DFT results

Formula & Symmetry & System & Theory & Result \\
\hline
orthorhombic TaTi$_{3}$Si$_{4}$ & Pmmm & (100) in-plane biaxial strain of +2.4% & LDA & unit-cell parameter a 3.449 Å; b-axis length 4.379 Å; cell length c 7.708 Å; ρ 6.231 g/cm³; mean distance to the closest neighbouring atom 2.578 Å; shortest Ta–X distance (X in the first shell) 2.614 Å \\
W2CoZn2O8 & C2/c & - & PBE+U & unit-cell parameter a 19.43 Å; b-axis length 5.870 Å; cell length c 5.372 Å; β (conventional cell) 90.70 ° \\